Computed values

| compound | symmetry | system | functional | remark | result |
|---|---|---|---|---|---|
| intermetallic TiRh3Zn2 | P4/nmm | - | r²SCAN | - | net magnetic moment 0.00 μB per atom |
| intermetallic Fe10Pd17Al3 | Cmm2 | - | r²SCAN | - | shear modulus 41 GPa; Young's modulus 113 GPa |
| Ba3Nb5O15 (barium niobium oxide) | P4/mbm | - | r²SCAN | - | shear modulus 99 GPa; Young's modulus 249 GPa |
| GaAl6Sb7 | P63 | - | HSE06 | - | calculated band gap 1.50 eV |
| Hg2Zn2TeSe3 | C2 | - | r²SCAN+rVV10 | - | formation energy -0.47 eV per atom |
| K3Al2H6F3 | P6_3/m | - | r²SCAN+rVV10 | - | formation energy -1.33 eV per atom |
| Sc3MgSb3Te | P4/mmm | - | r²SCAN | - | formation energy -1.05 eV per atom |
| LiGdHg16Be2Se20 | P1 | - | r²SCAN+rVV10 | the magnetic order is undecided | net magnetic moment 0.17 μB per atom |
| (0 0 1)-oriented intermetallic Zr2CuBi3 surface | P-4m2 | - | the study of adsorption in HSE06 (starting from r²SCAN's structures) | - | adsorption energy of H by HSE06 -0.41 eV; adsorption energy of S by HSE06 -0.88 eV; adsorption energy of H less that of S by HSE06 0.48 eV |
| CsPd2Sn | Pmmn | (001) surface | r²SCAN | - | surface energy 0.18 J/m² |
| Na5TlO4 | Pbca | - | r²SCAN | - | net magnetic moment 0.00 μB per atom |
| Ba2Ti3O8 (barium titanium oxide) | Cmmm | (1 5 1) slab | r²SCAN | - | surface energy 1.00 J/m² |